Simulation summary

Q: What does r2SCAN-D4//ωB97X-D3(BJ) give for the gas-phase dissociative ionization e⁻ + SiH3(CH2Ph) → SiH3⁺ + CH2Ph + 2 e⁻ (remark: not checked against measurements)?
A: The thermochemical threshold at 0 K is 11.18 eV.

Task: estimate the PBEsol result for the type A step (close-packed edge, {100}-type riser) between (111) terraces of NiSi2 (nickel disilicide) (fluorite structure, unreconstructed, terrace ending in a whole Si-Ni-Si layer, one layer high, from the vicinal (112) surface with terraces 8.8 Å wide, lowest-energy edge termination in PBEsol at midway chemical potentials, whose least coordinated atom is Si with 5 neighbours, stoichiometric, for the Si atom with 5 neighbours within 2.80 Å).
Answer: outward relaxation perpendicular to the vicinal surface relative to the bulk-terminated position -0.08 Å and average relative bond-length change Δd/d_bulk -2.6 %